Computed values

crystal, space group, method, B quadrupolar coupling constant CQ (absolute value) [MHz], highest NQR transition frequency for B [MHz], Vzz(As) [×10²¹ V/m²], EFG asymmetry parameter η at the As site, As quadrupolar coupling constant CQ (absolute value) [MHz], highest NQR transition frequency for As [MHz]
Ta4BAs, P4/mcc, DFT (r2SCAN), 1.14, 0.570, 16.2, 0.00, 122, 60.9